Compound & Space group & System & Functional & Remark & Result \\
\hline
La₃Cu & No. 62 & Co-for-Cu substitution, 25% Co doping & DFT (PBEsol) & - & density of electronic states g(E) within roughly 0.4 eV on either side of the Fermi level 1.261 states/eV per atom \\
Mn₃Pt & No. 221 & Ru-for-Mn substitution, 16.7% Ru doping & DFT (PBEsol) & doubtful & density of electronic states g(E) within roughly 0.4 eV on either side of the Fermi level 0.990 states/eV per atom; electron spin polarization in an energy window around EF 8.81 %; highest spin moment of any atom 2.750 μ_B \\
Sn₄S₃Se₂Te₃ & No. 8 & Fe-for-Sn substitution (next to 3 S, 2 Se and 1 Te), substituted fraction x = 1/8 & DFT (r2SCAN) & - & density of electronic states g(E) within roughly 0.4 eV on either side of the Fermi level 0.222 states/eV per atom; electron spin polarization in an energy window around EF -9.93 %; total magnetic moment per cell 1.116 μ_B; highest spin moment of any atom 1.519 μ_B \\
AuAg₂In & No. 164 & neutral In-on-Au antisite defect, simulation box of 36 atoms & r2SCAN+SOC & doubtful & density of electronic states g(E) within roughly 0.4 eV on either side of the Fermi level 0.314 states/eV per atom \\
Nb₂BAs & No. 194 & P-for-As substitution, substituted fraction x = 1/8 & r2SCAN+SOC & - & density of electronic states g(E) within roughly 0.4 eV on either side of the Fermi level 0.279 states/eV per atom \\
ScZrPSe & No. 160 & neutral Se self-interstitial, simulation box of 52 atoms & DFT (PBEsol) & - & density of electronic states g(E) within roughly 0.4 eV on either side of the Fermi level 0.359 states/eV per atom \\
Y2Pt3PdGa2 & P3m1 & neutral Y-on-Pt antisite (next to 3 Ga, 1 Pd, 3 Pt and 4 Y), 32-atom cell & r2SCAN+SOC & - & density of electronic states g(E) within roughly 0.4 eV on either side of the Fermi level 0.464 states/eV per atom \\
SrLaTi2O6 & I-42m & neutral La-on-Ti antisite, 40-atom cell & AM05 & - & density of electronic states g(E) within roughly 0.4 eV on either side of the Fermi level 0.232 states/eV per atom \\
YIrZn & No. 157 & Cd-for-Zn substitution, substituted fraction x = 1/9 & DFT (r2SCAN) & - & density of electronic states g(E) within roughly 0.4 eV on either side of the Fermi level 0.442 states/eV per atom \\
Hf₆GaBi₂ & No. 189 & neutral O at an interstitial site, simulation box of 27 atoms & DFT (r2SCAN) & - & density of electronic states g(E) within roughly 0.4 eV on either side of the Fermi level 0.383 states/eV per atom \\
Ta₃Mn & No. 123 & Hf-for-Ta substitution (13-fold site), substituted fraction x = 1/24 & MS-PBEl & - & density of electronic states g(E) within roughly 0.4 eV on either side of the Fermi level 0.715 states/eV per atom \\
TiNb2Mo5 & I4/mmm & V substituting for Ti, 1 in 4 & r2SCAN+SOC & - & density of electronic states g(E) within roughly 0.4 eV on either side of the Fermi level 0.710 states/eV per atom \\